DFT results

We ran DFT-LDA on Al₃B₂As₅ (R3m) and found that its V/N is 18.8 Å³/atom.
We ran DFT (PBEsol) on RbIn₂TlSe₄ (P-6m2) and found that its V/N is 27.1 Å³/atom.